Within optB88-vdW, Pd₂Co₃Ge₃ (P3m1) is found to have a density of states N(E) averaged over approximately E_F ± 0.2 eV of 0.813 states/eV per atom, a spin polarization ratio near the Fermi energy of -13.63 % and a highest spin magnetic moment among all atomic sites of 1.075 μB.

La2Ni4Sb2CN (C2/m) (-0.75% uniaxial strain along [010]) was studied in r²SCAN, where its density of states N(E) averaged over approximately E_F ± 0.2 eV equals 0.677 states/eV per atom, its strain energy equals 0.408 meV/atom and its longitudinal stress in uniaxial tension (+) or compression (−) equals -0.924 GPa.